{"compound": "monoclinic ZrO2", "system": "interstitial H atom (H_i), charge +1, atom: Zr with 7 O at 2.04 to 2.25 Å, 2.7 Å from the defect", "method": "r2SCAN meta-GGA", "ground-state Bader charge of Zr [e]": 2.67, "Δq_Bader(Zr) relative to the pristine bulk [e]": 0.01}